First-principles data

We ran r2SCAN on LaNiSn₂ (space group Cmcm, No. 63) and found that its elastic shear modulus is 39 GPa and its modulus of elasticity in tension is 101 GPa.

We ran PBE on Fe₂TaSi (space group Fm-3m, No. 225) and found that its elastic shear modulus is 95 GPa and its modulus of elasticity in tension is 251 GPa.

When Zn₃MnS₄ (space group P3m1, No. 156) is calculated with r2SCAN, the elastic shear modulus is 29 GPa and the modulus of elasticity in tension is 78 GPa.

When BaZn₂Sb₂ (space group I4/mmm, No. 139) is calculated with r2SCAN, the elastic shear modulus is 11 GPa and the modulus of elasticity in tension is 31 GPa.

When ScGaAl₂O₆ (space group R3, No. 146) is calculated with r2SCAN, the elastic shear modulus is 117 GPa and the modulus of elasticity in tension is 299 GPa.

When KLu(CO₃)₂ (space group C2/c, No. 15) is calculated with r2SCAN+rVV10, the elastic shear modulus is 29 GPa and the modulus of elasticity in tension is 77 GPa.

We ran PBE on Gd₃Mg₅Ag (space group P-62m, No. 189) and found that its elastic shear modulus is 18 GPa and its modulus of elasticity in tension is 47 GPa.

We ran r2SCAN+rVV10 on CsCuO (space group Cmcm, No. 63) and found that its elastic shear modulus is 8 GPa and its modulus of elasticity in tension is 21 GPa.

When lanthanum dioxymonocyanamide (space group P-3m1, No. 164) is calculated with r2SCAN, the elastic shear modulus is 20 GPa and the modulus of elasticity in tension is 55 GPa.

We ran PBE on SmN (space group Fm-3m) and found that its elastic shear modulus is 107 GPa and its modulus of elasticity in tension is 258 GPa.

We ran PBE on TmAu₃In₂ (space group P-3m1, No. 164) and found that its elastic shear modulus is 19.8 GPa and its modulus of elasticity in tension is 55 GPa.

We ran r2SCAN+rVV10 on Pb2PaO4Cl (space group P4/mmm) and found that its elastic shear modulus is 40 GPa and its modulus of elasticity in tension is 105 GPa.

We ran r2SCAN on LuIrIn₅ (space group P4/mmm, No. 123) and found that its elastic shear modulus is 35 GPa and its modulus of elasticity in tension is 92 GPa.

We ran r2SCAN on rock-salt PaAs and found that its elastic shear modulus is 64 GPa and its modulus of elasticity in tension is 163 GPa.

We ran r2SCAN on Pt₂ZnP (space group P2₁, No. 4) (without spin polarization) and found that its elastic shear modulus is 47 GPa and its modulus of elasticity in tension is 128 GPa.

When Sc₃SiC (space group Pm-3m, No. 221) is calculated with r2SCAN, the elastic shear modulus is 94 GPa and the modulus of elasticity in tension is 221 GPa.